First-principles data

| Formula | System | Method | Result |
|---|---|---|---|
| first intermediate in the aqueous oxidation of the Si-H bond of SiH2(NH2)-H (a cluster model of hydrogen-rich nitride or polysilazane) by HO2⁻ | 3 further explicit waters, etchant at 1 mol/L, multistep oxidation; at this point: adduct | ωB97M-V/SMD//B3LYP-D4 | Si-H Wiberg bond order (bond to the leaving group) 0.83; intrinsic atomic orbital charge on the central Si 0.98 e; intrinsic atomic orbital charge on the leaving H -0.24 e; Si-O Wiberg bond order (new bond) 0.39 |
| first transition state in the aqueous oxidation of the Si-H bond of Si-H at a corner of a ten-atom cage cut from silicon and capped with H, as on a (111) face (a cluster model of silicon) by H2O2 with NH3 | 3 further explicit waters, etchant at 1 mol/L, its parts already together, multistep oxidation; at this point: Si-O forms | ωB97M-V/SMD//B3LYP-D4 | Si-H Wiberg bond order (bond to the leaving group) 0.93; intrinsic atomic orbital charge on the central Si 0.19 e; intrinsic atomic orbital charge on the leaving H -0.11 e; Si-O Wiberg bond order (forming bond) 0.14 |